Ba3SrNb2O9 [P-3m1], -3% biaxial strain in the (10-10) plane; SevenNet-0 (machine-learned potential) (remark: without LO-TO splitting); highest-frequency Γ mode without LO–TO splitting 810 cm-1
Cs₂MgH₄ [I4/mmm], -1.6% uniaxial strain parallel to [100]; DFT-PBEsol; lowest zone-center optical phonon frequency (negative if imaginary) 62.65 cm-1